Computed values

[DFT-r2SCAN] tetragonal Ba3TaTi2O9 in P4/mmm: net magnetization = 0.1 μ_B/atom
[PW91] tetragonal Sr2ZrRuO6 in I4/m: net magnetization = 0.2 μ_B/atom
[LDA (VWN)] monoclinic Pt3Ni4 in Cm, spins ferromagnetic: net magnetization = 0.5 μ_B/atom
[PBE+U] orthorhombic Na2NiVO4 in Imma: net magnetization = 0.4 μ_B/atom